Relaxed structures from a DFT study of these cases:
- an N vacancy with added OH near the interface of Si3N4 on Si(001)
- an N vacancy near the interface of Si3N4 on Si(001)

They can include metastable forms and reference structures, such as a clean host or a free molecule. Learned potentials proposed many of the starting structures, and made any amorphous part.

A periodic cell (H19N71OSi163, charge +1, net moment 1 μB), relaxed in r2SCAN:
254
Lattice="11.5491 0 0 0 11.5491 0 0.5542 0.4135 28.1478" pbc="T T T"
N 6.864 3.521 0.03
Si 6.571 8.94 0.039
N 11.413 5.003 0.09
N 6.579 10.631 0.134
H 0.098 5.979 0.236
N 4.039 3.916 0.467
N 4.168 0.212 0.579
Si 9.726 0.438 0.799
Si 9.932 4.538 0.969
Si 9.72 8.451 0.974
Si 2.48 3.445 1.136
Si 5.642 3.791 1.212
Si 2.559 11.514 1.238
Si 2.815 7.725 1.323
Si 5.658 11.407 1.413
Si 5.213 7.832 1.541
Si 9.968 2.359 2.223
Si 2.125 5.664 2.34
Si 9.769 6.376 2.377
Si 5.883 5.806 2.505
Si 9.629 10.189 2.493
Si 5.997 1.915 2.579
Si 2.162 9.632 2.581
Si 2.268 1.805 2.709
Si 5.716 9.67 2.933
Si 8.037 2.17 3.725
Si 0.185 6.058 3.696
Si 0.204 2.156 3.787
Si 7.871 6.054 3.768
Si 0.096 9.891 3.766
Si 3.964 5.777 3.884
Si 7.818 9.859 3.958
Si 4.147 1.941 4.051
Si 3.836 9.746 4.219
Si 0.178 4.12 5.114
Si 7.925 4.089 5.118
Si 0.162 7.934 5.142
Si 0.163 0.236 5.19
Si 7.892 0.284 5.225
Si 7.851 7.893 5.241
Si 4.042 3.936 5.302
Si 3.951 7.706 5.317
Si 4 0.133 5.491
Si 9.823 4.078 6.517
Si 9.808 0.204 6.591
Si 2.06 4.05 6.564
Si 6.016 4.047 6.557
Si 2.018 7.87 6.608
Si 5.929 7.859 6.597
Si 9.804 7.88 6.552
Si 2.007 0.225 6.681
Si 6.007 0.208 6.675
Si 9.806 2.17 7.913
Si 9.803 5.971 7.937
Si 9.807 9.803 7.938
Si 2.033 2.172 7.983
Si 5.968 2.163 7.974
Si 5.959 5.948 7.953
Si 2.051 5.954 7.956
Si 2.066 9.796 7.966
Si 5.968 9.784 7.963
Si 4.002 2.18 9.288
Si 7.901 2.173 9.306
Si 11.679 2.179 9.343
Si 4.005 5.989 9.281
Si 7.873 5.978 9.308
Si 11.703 5.966 9.332
Si 4.016 9.811 9.292
Si 7.885 9.791 9.317
Si 11.71 9.783 9.339
Si 4.01 0.215 10.592
Si 7.879 0.219 10.609
Si 11.711 0.209 10.623
Si 3.994 4.096 10.668
Si 7.867 4.083 10.7
Si 11.708 4.091 10.731
Si 4.013 7.889 10.68
Si 7.864 7.879 10.697
Si 11.721 7.862 10.728
Si 5.933 0.269 11.933
Si 2.097 0.243 11.955
Si 5.908 4.111 12.032
Si 9.793 11.709 11.967
Si 2.107 4.119 12.079
Si 9.783 4.098 12.073
Si 9.775 7.83 12.068
Si 2.115 7.884 12.097
Si 5.927 7.916 12.062
Si 2.148 2.148 13.344
Si 9.803 2.096 13.271
Si 5.856 2.163 13.338
Si 9.765 9.785 13.336
Si 2.061 9.897 13.329
Si 5.941 9.931 13.305
Si 5.934 5.995 13.465
Si 9.78 5.968 13.536
Si 2.144 5.986 13.556
Si 7.844 2.042 14.535
Si 11.739 2.063 14.596
Si 4.001 10.127 14.621
Si 7.843 9.782 14.688
Si 11.679 9.781 14.689
Si 3.99 2.275 14.834
Si 7.812 5.89 14.894
Si 11.732 5.973 14.901
Si 4.106 6.073 14.968
Si 11.72 3.886 16.045
Si 4.121 8.279 15.957
Si 11.552 11.731 15.972
Si 7.826 11.754 15.952
Si 7.897 3.778 16.058
Si 7.76 7.899 16.141
Si 3.9 0.37 16.223
Si 11.821 7.967 16.211
Si 4.119 4.111 16.408
H 9.621 9.785 17.154
Si 9.667 0.696 17.338
Si 9.823 3.176 17.267
Si 9.739 8.292 17.302
Si 2.343 8.568 17.397
Si 5.972 11.737 17.392
Si 2.006 3.85 17.495
Si 5.89 8.557 17.47
Si 1.791 11.62 17.462
Si 6.196 3.282 17.628
H 2.381 2.464 17.866
N 6.046 10.164 18.18
N 2.057 10.095 18.254
N 6.259 1.596 18.438
N 2.749 7.343 18.556
O 1.039 0.937 18.691
N 5.634 7.381 18.725
H 6.392 6.711 18.828
N 9.81 4.001 18.853
H 6.774 10.127 18.906
N 6.667 4.349 18.961
N 1.338 4.61 18.963
H 11.572 7.167 18.951
Si 4.18 6.805 19.416
N 4.028 5.071 19.46
N 11.095 9.872 19.493
Si 9.859 11.113 19.496
Si 1.351 7.265 19.588
Si 9.812 8.664 19.612
Si 8.246 4.056 19.676
Si 11.348 4.193 19.721
Si 1.221 10.093 19.828
N 8.674 9.98 20.088
Si 6.42 1.678 20.211
Si 5.386 4.28 20.205
Si 0.563 1.152 20.255
Si 2.483 4.883 20.303
N 10.479 0.697 20.57
N 7.831 2.606 20.614
N 0.462 2.814 20.59
N 1.644 8.681 20.566
N 5.113 2.684 20.712
H 9.875 1.464 20.855
N 1.764 6.306 20.892
H 3.997 10.218 20.905
N 9.316 7.712 20.992
N 1.537 11.423 20.958
N 8.418 5.026 21.094
H 6.107 8.61 21.081
N 10.984 5.011 21.243
N 4.177 7.147 21.193
N 6.003 0.526 21.49
H 6.533 5.777 21.614
Si 2.603 7.71 21.562
Si 8.341 9.153 21.604
N 5.805 5.076 21.681
Si 9.635 6.109 21.684
N 3.112 4.328 21.827
N 6.617 9.162 21.77
N 4.003 10.355 21.918
Si 11.264 3.444 22.011
Si 8.3 3.573 22.001
Si 4.897 1.756 22.157
Si 4.305 5.675 22.222
Si 5.717 10.538 22.3
Si 2.666 11.414 22.302
N 3.188 1.524 22.381
N 9.79 2.769 22.388
H 11.616 8.744 22.496
Si 2.525 3.058 22.842
H 11.05 11.485 22.812
N 11.331 7.951 23.059
N 2.439 8.063 23.149
N 0.833 2.988 23.189
N 8.977 9.502 23.227
N 9.323 6.379 23.422
N 7.995 3.782 23.715
N 5.457 2.005 23.815
Si 9.838 8.054 23.833
N 10.914 11.475 23.824
N 8.238 0.914 23.852
Si 9.112 2.39 23.905
N 4.233 5.914 23.923
Si 1.124 7.404 23.945
N 2.138 10.803 23.885
N 6.069 10.797 24.01
N 1.374 5.758 24.08
Si 9.245 11.048 24.173
H 4.466 7.896 24.262
Si 6.605 0.856 24.443
N 3.085 3.492 24.383
Si 2.692 9.208 24.372
H 0.604 5.242 24.494
Si 8.406 5.301 24.478
Si 2.836 5.171 24.742
N 4.326 8.784 24.735
Si 11.994 2.713 24.824
Si 0.811 11.503 24.8
N 7.059 6.279 24.887
Si 5.513 5.61 25.021
N 10.287 2.482 25.071
Si 4.48 2.766 25.067
Si 5.581 9.747 25.299
N 1.418 8.387 25.359
N 1.295 1.46 25.539
N 10.109 8.368 25.563
N 5.251 4.108 25.793
N 11.959 4.058 25.887
N 8.822 10.814 25.855
N 9.125 4.859 26.014
N 6.594 0.99 26.19
Si 10.321 3.699 26.244
N 11.894 10.681 26.172
N 3.936 1.704 26.315
N 6.999 8.819 26.291
Si 11.674 9.001 26.28
Si 6.782 7.053 26.445
Si 8.834 9.203 26.355
N 2.824 5.314 26.483
N 4.779 10.555 26.541
N 5.211 6.488 26.575
Si 2.315 1.695 26.935
Si 5.053 0.616 27.001
H 4.061 10.017 27.007
Si 8.021 11.92 27.026
Si 1.425 4.552 27.147
Si 4.451 5.036 27.067
H 10.281 3.249 27.637
Si 8.592 5.067 27.677
N 7.805 6.568 27.695
Si 12.014 11.045 27.842
N 9.058 1.311 27.897
N 2.063 3.161 27.934
H 2.988 8.324 28.041
N 2.047 11.867 28.003
H 7.744 2.964 28.11
H 8.402 7.298 28.073
N 8.854 8.988 28.069
N 11.619 9.215 28.052

A periodic cell (H19N71OSi163, charge +1, net moment 1 μB), relaxed in r2SCAN:
254
Lattice="11.5491 0 0 0 11.5491 0 0.5542 0.4135 28.1478" pbc="T T T"
N 6.846 3.528 0.023
Si 6.553 8.949 0.035
N 11.393 5.015 0.088
N 6.558 10.638 0.128
H 0.073 5.992 0.229
N 4.024 3.924 0.459
N 4.152 0.221 0.574
Si 9.709 0.443 0.793
Si 9.915 4.547 0.973
Si 9.707 8.454 0.966
Si 2.466 3.453 1.134
Si 5.626 3.796 1.206
Si 2.546 11.522 1.237
Si 2.809 7.728 1.325
Si 5.642 11.415 1.408
Si 5.205 7.836 1.544
Si 9.96 2.36 2.222
Si 2.12 5.666 2.342
Si 9.762 6.383 2.38
Si 5.877 5.808 2.503
Si 9.624 10.19 2.49
Si 5.989 1.92 2.575
Si 2.159 9.636 2.581
Si 2.264 1.81 2.708
Si 5.712 9.676 2.931
Si 8.032 2.166 3.725
Si 0.183 6.058 3.695
Si 0.201 2.152 3.785
Si 7.867 6.051 3.768
Si 0.094 9.89 3.764
Si 3.962 5.775 3.885
Si 7.816 9.857 3.957
Si 4.146 1.938 4.052
Si 3.836 9.746 4.221
Si 0.188 4.116 5.11
Si 7.932 4.085 5.117
Si 0.171 7.931 5.141
Si 0.168 0.232 5.193
Si 7.897 0.279 5.228
Si 7.855 7.889 5.241
Si 4.051 3.934 5.304
Si 3.959 7.703 5.317
Si 4.009 0.13 5.496
Si 9.837 4.068 6.51
Si 9.814 7.872 6.548
Si 9.815 0.194 6.596
Si 2.07 4.043 6.563
Si 6.027 4.043 6.561
Si 2.027 7.863 6.609
Si 5.937 7.852 6.6
Si 2.016 0.217 6.686
Si 6.018 0.2 6.684
Si 9.826 2.164 7.913
Si 9.83 5.959 7.926
Si 9.823 9.786 7.942
Si 2.051 2.166 7.986
Si 5.989 2.16 7.98
Si 2.072 5.946 7.958
Si 5.981 5.943 7.96
Si 2.082 9.784 7.971
Si 5.986 9.771 7.971
Si 4.022 2.173 9.292
Si 7.927 2.17 9.31
Si 11.699 2.169 9.346
Si 4.025 5.976 9.287
Si 7.912 5.965 9.3
Si 11.725 5.952 9.331
Si 4.034 9.793 9.3
Si 7.906 9.762 9.327
Si 11.729 9.765 9.346
Si 4.038 0.203 10.589
Si 7.918 0.204 10.593
Si 11.739 0.196 10.621
Si 4.019 4.085 10.679
Si 7.905 4.085 10.706
Si 11.737 4.08 10.737
Si 7.916 7.84 10.714
Si 11.751 7.84 10.736
Si 4.042 7.871 10.694
Si 5.977 0.242 11.907
Si 2.127 0.23 11.952
Si 5.944 4.103 12.034
Si 9.822 11.698 11.964
Si 2.132 4.103 12.094
Si 9.819 4.1 12.088
Si 5.971 7.849 12.062
Si 9.827 7.817 12.105
Si 2.14 7.858 12.11
Si 6.053 9.877 13.242
Si 5.919 2.139 13.302
Si 9.831 2.086 13.262
Si 2.105 9.881 13.32
Si 2.17 2.127 13.35
Si 9.84 9.792 13.359
Si 5.93 5.951 13.524
Si 2.169 5.963 13.587
Si 9.835 5.952 13.585
Si 7.884 2.024 14.538
Si 4.117 10.008 14.504
Si 11.748 2.061 14.598
Si 7.91 9.772 14.691
Si 11.75 9.838 14.73
Si 4.063 2.223 14.777
Si 7.841 5.868 14.908
Si 11.795 5.972 14.98
Si 4.082 5.991 15.064
Si 4.11 0.244 16.023
Si 4.15 8.263 15.969
Si 7.933 11.744 15.97
Si 11.67 0.235 16.057
Si 7.9 3.759 16.063
Si 11.749 3.843 16.09
Si 7.8 7.884 16.138
Si 0.327 8.03 16.243
Si 4.086 3.929 16.486
H 9.618 9.801 17.165
Si 2.126 0.284 17.29
Si 9.822 3.179 17.276
Si 9.771 8.31 17.297
Si 9.744 0.716 17.398
Si 2.393 8.753 17.411
Si 6.067 11.71 17.377
Si 5.935 8.546 17.467
Si 6.201 3.245 17.633
Si 1.975 3.433 17.596
O 2.182 1.815 18.002
N 6.094 10.148 18.174
N 2.115 10.342 18.276
N 6.276 1.57 18.441
N 2.802 7.455 18.515
N 5.675 7.391 18.741
H 6.418 6.705 18.841
H 11.618 7.16 18.831
N 9.788 4.017 18.854
H 6.815 10.099 18.91
H 11.859 0.782 18.963
N 6.662 4.338 18.952
N 1.374 4.385 18.98
N 4.03 5.11 19.428
Si 4.196 6.845 19.401
Si 1.372 7.344 19.494
N 11.059 9.909 19.51
Si 9.792 8.666 19.606
Si 9.784 11.119 19.581
Si 8.232 4.058 19.688
Si 11.32 4.146 19.736
Si 1.194 10.188 19.794
N 8.608 9.935 20.055
Si 6.399 1.685 20.212
Si 5.371 4.298 20.184
Si 2.486 4.895 20.251
Si 11.83 1.085 20.421
N 1.636 8.743 20.493
N 7.801 2.619 20.638
N 11.838 2.748 20.621
N 5.087 2.701 20.695
N 1.748 6.34 20.773
N 10.253 0.553 20.881
H 3.961 10.273 20.878
N 9.292 7.711 20.987
N 1.461 11.477 20.969
N 8.396 5.038 21.102
H 6.063 8.63 21.07
H 9.643 1.31 21.185
N 10.976 5.021 21.238
N 4.15 7.175 21.179
N 5.972 0.542 21.489
Si 2.566 7.742 21.504
H 6.502 5.799 21.604
Si 8.297 9.143 21.596
N 5.774 5.097 21.666
Si 9.622 6.117 21.682
N 3.07 4.367 21.804
N 6.572 9.171 21.769
N 3.958 10.393 21.893
Si 11.203 3.466 22.037
Si 8.243 3.601 22.026
Si 4.866 1.777 22.147
Si 4.272 5.703 22.207
Si 5.675 10.554 22.293
Si 2.626 11.456 22.291
N 3.157 1.558 22.369
N 9.732 2.819 22.44
H 11.571 8.762 22.477
Si 2.49 3.091 22.826
H 10.997 11.47 22.823
N 11.294 7.96 23.033
N 2.392 8.086 23.096
N 0.798 3.007 23.19
N 8.939 9.51 23.218
N 9.301 6.385 23.422
N 7.926 3.805 23.745
N 5.425 2.018 23.807
Si 9.808 8.066 23.823
N 10.882 11.476 23.838
N 8.204 0.932 23.859
Si 9.055 2.42 23.943
N 4.207 5.938 23.912
Si 1.092 7.418 23.912
N 2.107 10.827 23.869
N 6.031 10.811 24.003
N 1.349 5.774 24.064
H 4.433 7.908 24.239
Si 9.211 11.06 24.17
Si 2.658 9.224 24.331
Si 6.569 0.868 24.44
N 3.061 3.516 24.367
H 0.582 5.261 24.486
Si 8.377 5.322 24.487
Si 2.811 5.192 24.734
N 4.291 8.801 24.704
Si 11.961 2.726 24.826
Si 0.784 11.516 24.799
N 7.033 6.305 24.888
Si 5.487 5.631 25.012
N 10.253 2.497 25.09
Si 4.45 2.784 25.057
N 1.391 8.402 25.323
Si 5.544 9.757 25.288
N 1.266 1.474 25.54
N 10.087 8.383 25.551
N 5.223 4.127 25.782
N 11.937 4.076 25.884
N 8.794 10.824 25.852
N 9.107 4.884 26.02
N 6.566 1 26.187
N 11.887 10.687 26.171
N 3.91 1.72 26.308
Si 10.301 3.723 26.253
N 6.972 8.832 26.29
Si 11.656 9.009 26.266
Si 8.812 9.213 26.35
Si 6.754 7.069 26.448
N 2.8 5.328 26.476
N 4.746 10.566 26.533
N 5.181 6.506 26.57
Si 2.291 1.706 26.934
Si 5.026 0.626 26.994
H 4.026 10.029 26.999
Si 7.996 11.93 27.021
Si 1.404 4.565 27.144
Si 4.427 5.05 27.06
H 10.269 3.272 27.646
Si 8.57 5.083 27.682
N 7.773 6.579 27.699
Si 11.999 11.047 27.841
N 9.037 1.317 27.895
N 2.042 3.173 27.933
H 2.978 8.322 28.044
N 11.605 9.213 28.041
N 2.029 11.877 28.004
H 7.731 2.973 28.104
H 8.371 7.309 28.076
N 8.837 8.995 28.064

A periodic cell (H19N71OSi163, charge +1, net moment 1 μB), relaxed in r2SCAN:
254
Lattice="11.5491 0 0 0 11.5491 0 0.5542 0.4135 28.1478" pbc="T T T"
N 6.859 3.521 0.022
N 11.404 5.012 0.071
Si 6.577 8.94 0.062
N 6.57 10.629 0.127
H 0.116 5.974 0.256
N 4.04 3.927 0.466
N 4.167 0.21 0.575
Si 9.726 0.444 0.808
Si 9.934 4.542 0.977
Si 9.724 8.45 0.987
Si 2.48 3.457 1.145
Si 5.645 3.794 1.216
Si 2.557 11.513 1.245
Si 2.815 7.728 1.322
Si 5.657 11.41 1.419
Si 5.21 7.829 1.548
Si 9.974 2.364 2.218
Si 2.124 5.668 2.338
Si 9.771 6.377 2.373
Si 5.886 5.806 2.508
Si 9.629 10.199 2.485
Si 5.996 1.918 2.579
Si 2.164 9.636 2.578
Si 2.268 1.806 2.703
Si 5.719 9.675 2.933
Si 8.039 2.171 3.722
Si 0.185 6.063 3.698
Si 0.204 2.158 3.787
Si 7.873 6.055 3.77
Si 0.099 9.892 3.766
Si 3.964 5.78 3.882
Si 7.824 9.856 3.955
Si 4.145 1.942 4.05
Si 3.839 9.742 4.219
Si 0.18 4.121 5.108
Si 7.927 4.088 5.114
Si 0.163 7.936 5.137
Si 0.164 0.236 5.186
Si 7.891 0.283 5.219
Si 7.851 7.894 5.238
Si 4.042 3.938 5.296
Si 3.946 7.709 5.314
Si 3.999 0.135 5.484
Si 9.824 4.078 6.513
Si 9.806 7.877 6.549
Si 9.808 0.202 6.588
Si 2.059 4.049 6.559
Si 6.014 4.048 6.553
Si 2.017 7.864 6.607
Si 5.926 7.856 6.592
Si 2.008 0.222 6.679
Si 6.005 0.208 6.67
Si 9.806 2.17 7.907
Si 5.959 5.95 7.949
Si 9.804 5.97 7.932
Si 9.803 9.797 7.934
Si 2.032 2.172 7.978
Si 5.968 2.165 7.969
Si 2.048 5.952 7.954
Si 2.062 9.791 7.962
Si 5.963 9.783 7.956
Si 4 2.178 9.285
Si 7.9 2.173 9.301
Si 11.679 2.176 9.339
Si 4.003 5.984 9.278
Si 7.873 5.976 9.303
Si 11.704 5.96 9.329
Si 4.012 9.807 9.29
Si 7.878 9.787 9.31
Si 11.711 9.778 9.336
Si 4.006 0.213 10.589
Si 7.878 0.216 10.599
Si 11.707 0.204 10.618
Si 3.992 4.094 10.667
Si 7.868 4.085 10.696
Si 11.706 4.088 10.729
Si 4.008 7.884 10.68
Si 7.858 7.876 10.695
Si 11.718 7.855 10.727
Si 5.934 0.261 11.923
Si 2.093 0.238 11.952
Si 5.907 4.108 12.027
Si 9.79 11.705 11.958
Si 2.103 4.114 12.078
Si 9.782 4.099 12.069
Si 9.769 7.836 12.059
Si 2.111 7.877 12.099
Si 5.92 7.904 12.064
Si 2.138 2.142 13.342
Si 9.805 2.093 13.259
Si 5.861 2.158 13.324
Si 9.77 9.787 13.337
Si 2.059 9.893 13.328
Si 5.945 9.924 13.296
Si 5.913 5.981 13.477
Si 9.768 5.975 13.524
Si 2.134 5.976 13.564
Si 7.85 2.036 14.516
Si 11.728 2.063 14.594
Si 4.007 10.102 14.606
Si 7.847 9.773 14.677
Si 11.682 9.797 14.694
Si 3.994 2.243 14.809
Si 7.805 5.891 14.886
Si 11.712 5.993 14.893
Si 4.083 6.039 14.998
Si 7.838 11.75 15.934
Si 7.894 3.775 16.039
Si 11.675 3.902 16.021
Si 4.109 8.264 15.96
Si 11.588 11.743 15.994
Si 7.753 7.894 16.14
Si 3.923 0.354 16.202
Si 11.817 7.981 16.215
Si 4.077 4.021 16.433
H 9.607 9.793 17.171
Si 9.674 0.69 17.32
Si 9.806 3.162 17.265
Si 9.731 8.297 17.296
Si 1.934 3.825 17.447
Si 2.333 8.594 17.391
Si 5.989 11.718 17.36
Si 5.886 8.556 17.456
Si 1.852 11.664 17.454
Si 6.194 3.271 17.592
N 6.058 10.161 18.174
N 2.079 10.13 18.267
N 6.255 1.573 18.444
N 2.743 7.361 18.556
O 1.241 1.095 18.685
N 5.626 7.407 18.742
N 9.797 3.975 18.871
N 6.676 4.355 18.928
N 1.333 4.579 18.948
H 6.426 6.812 18.933
H 6.826 10.122 18.858
H 11.567 7.167 18.952
N 4.02 5.078 19.435
Si 4.17 6.823 19.404
N 11.113 9.874 19.482
Si 9.881 11.118 19.462
Si 1.347 7.282 19.582
Si 9.821 8.67 19.602
Si 8.24 4.073 19.675
Si 11.34 4.189 19.726
Si 1.236 10.092 19.822
H 4.191 2.336 20.145
Si 5.407 4.344 20.133
N 8.697 10.001 20.093
Si 0.619 1.185 20.216
Si 6.448 1.626 20.179
Si 2.468 4.885 20.282
N 10.528 0.728 20.492
N 5.03 2.665 20.625
N 7.735 2.651 20.648
N 0.48 2.832 20.606
N 1.65 8.684 20.575
H 9.937 1.495 20.797
N 1.756 6.303 20.876
H 4.012 10.213 20.894
N 1.551 11.432 20.94
N 9.321 7.721 20.987
H 6.146 8.665 21.015
N 8.406 5.039 21.098
N 10.974 5.013 21.245
N 4.175 7.12 21.193
N 5.986 0.545 21.488
Si 2.602 7.696 21.564
Si 8.365 9.167 21.603
N 5.787 5.005 21.666
H 6.57 5.65 21.669
Si 9.637 6.123 21.689
N 6.635 9.177 21.75
N 3.107 4.306 21.794
N 4.015 10.357 21.906
Si 11.26 3.446 22.016
Si 8.295 3.589 22.016
Si 4.908 1.715 22.237
Si 4.299 5.651 22.212
Si 5.721 10.521 22.312
Si 2.663 11.398 22.292
N 3.201 1.524 22.351
N 9.778 2.759 22.361
H 11.62 8.745 22.506
Si 2.517 3.061 22.838
H 11.06 11.484 22.808
N 11.334 7.944 23.058
N 2.443 8.058 23.147
N 0.831 2.982 23.188
N 8.986 9.505 23.228
N 9.323 6.381 23.423
N 8.001 3.785 23.719
N 8.244 0.911 23.845
N 5.477 2.011 23.83
Si 9.844 8.055 23.842
N 10.922 11.478 23.82
Si 9.118 2.386 23.898
N 4.242 5.899 23.907
Si 1.127 7.401 23.948
N 2.145 10.801 23.873
N 6.073 10.799 24.008
N 1.381 5.752 24.069
H 4.481 7.898 24.236
Si 9.256 11.045 24.181
N 3.099 3.489 24.366
Si 2.699 9.203 24.373
Si 6.628 0.845 24.467
H 0.619 5.239 24.505
Si 8.414 5.305 24.492
Si 2.842 5.169 24.741
N 4.34 8.784 24.711
Si 11.997 2.711 24.829
Si 0.819 11.504 24.802
N 7.061 6.278 24.882
Si 5.515 5.615 25.024
N 10.292 2.489 25.058
Si 4.479 2.773 25.09
Si 5.59 9.738 25.306
N 1.423 8.388 25.356
N 1.307 1.461 25.532
N 10.113 8.373 25.563
N 5.253 4.115 25.795
N 11.965 4.061 25.877
N 8.822 10.814 25.853
N 9.132 4.857 26.016
N 6.597 0.99 26.194
Si 10.327 3.698 26.247
N 11.903 10.682 26.169
N 3.938 1.7 26.312
N 7 8.82 26.279
Si 11.68 9.004 26.29
Si 6.785 7.058 26.445
Si 8.834 9.203 26.363
N 2.827 5.315 26.474
N 4.766 10.557 26.522
N 5.208 6.497 26.562
Si 2.316 1.695 26.946
Si 5.053 0.609 27.01
H 4.079 10.006 27.021
Si 8.026 11.919 27.041
Si 1.425 4.555 27.148
Si 4.451 5.047 27.074
H 10.303 3.231 27.629
Si 8.596 5.063 27.686
N 7.811 6.567 27.683
Si 12.012 11.052 27.847
N 9.063 1.317 27.89
N 2.068 3.165 27.927
H 2.996 8.331 28.037
N 2.051 11.866 27.998
H 7.748 2.966 28.12
H 8.396 7.296 28.08
N 8.855 8.987 28.07
N 11.618 9.22 28.051
